Crystal & Symmetry & Case & Method & Result \\
\hline
KYS2 & R-3m & (11-20) surface, 8.1 Å film & r²SCAN & electron affinity 1.99 eV \\
GaB₃P₄ & No. 215 & - & GGA-PBEsol & ΔH_f -0.22 eV atom⁻¹ \\